DFT results

* La2PbI2 (R-3m), sheet, 1 layer: PET-OMat-S (machine-learned potential) (remark: doubtful: it includes the strain energy of another functional's geometry) formation energy per atom -1.23 eV per atom